Simulation summary

r2SCAN gives a 2D sheet of niobium disulphide (NbS2) a workfunction of 6.20 eV. PBE predicts that a 2D sheet of HfSeTe has a workfunction of 4.70 eV. HSEsol predicts that a 2D sheet of Pd2SeTe (remark: doubtful: this k-mesh is coarse for a metal) has a workfunction of 4.91 eV. r2SCAN gives a 2D sheet of HfZrTe2Se2 a workfunction of 4.89 eV. PW91 gives a 2D sheet of Ge2P2Te (under an in-plane biaxial strain of -1.2%) a workfunction of 5.01 eV. r2SCAN predicts that a 2D sheet of ZrSnSe4 has a workfunction of 6.04 eV. RPBE gives a 2D sheet of Sn2S2SeTe (remark: doubtful: the cells may differ in a second way, such as a distortion that only some of them made, so their differences needn't come from the stated change) a workfunction of 4.93 eV. optB88-vdW gives a 2D sheet of Ta2GeO2 a workfunction of 5.18 eV. LDA gives a sheet of Nb2Se3Te (+1% biaxial strain in its plane) (remark: doubtful) a workfunction of 5.69 eV. r2SCAN predicts that a sheet of TiMoSe2Te2 (remark: doubtful) has a workfunction of 5.00 eV. PBEsol predicts that a sheet of TaS2 (+1.2% biaxial strain in its plane) has a workfunction of 5.98 eV. HSE06 predicts that a 2D sheet of iodine (I) (remark: doubtful: this k-mesh is coarse for a metal) has a workfunction of 5.39 eV. PBEsol predicts that a sheet of CoPS3 has a workfunction of 4.78 eV. PBEsol gives a 2D sheet of VMoS4 a workfunction of 5.94 eV. PBEsol+SOC gives a 2D sheet of HgSiCSe (under an in-plane biaxial strain of +3%) a workfunction of 4.47 eV. PBE gives a 2D sheet of titanium(III) oxychloride (TiOCl) a workfunction of 5.17 eV. LDA gives a 2D sheet of TiVS4 a workfunction of 5.79 eV. PBE predicts that a 2D sheet of rhenium ditelluride (ReTe2) has a workfunction of 3.87 eV. PBEsol gives a 2D sheet of iron(II) selenide (FeSe) (under an in-plane biaxial strain of -1.6%) (remark: doubtful) a workfunction of 4.31 eV. PBE predicts that a 2D sheet of WNbTe4 has a workfunction of 4.90 eV. PBEsol gives a 2D sheet of Cr2PbGeI2 (remark: doubtful) a workfunction of 4.54 eV. RPBE gives a 2D sheet of In2GaSe4 (under an in-plane biaxial strain of +3%) (remark: doubtful) a workfunction of 3.98 eV. LDA predicts that a 2D sheet of WReO6 (remark: doubtful) has a workfunction of 7.02 eV. PBEsol gives a 2D sheet of TaMoS4 (in-plane uniaxial ε = +1%, ⊥ shortest lattice translation, other dimensions kept constant) a workfunction of 5.99 eV. PBEsol predicts that a 2D sheet of VSnSe4 (-1% uniaxial strain along the shortest lattice vector) has a workfunction of 5.39 eV. PBE gives a 2D sheet of TaWS2Se2 (remark: doubtful) a workfunction of 5.30 eV. PBEsol predicts that a 2D sheet of PdNb2S3Se3 (remark: doubtful) has a workfunction of 5.45 eV. PBEsol predicts that a sheet of NiO (+0.75% biaxial strain in its plane) has a workfunction of 4.99 eV. LDA gives a 2D sheet of VWSe4 (remark: doubtful) a workfunction of 5.53 eV. RPBE predicts that a sheet of TaWSe4 (on the lattice of TaWS4) has a workfunction of 5.17 eV. LDA gives a sheet of HfSnS4 (on the lattice of TiSnS4) a workfunction of 6.33 eV. PBE gives a sheet of HfVSe2Te2 (remark: doubtful) a workfunction of 5.06 eV.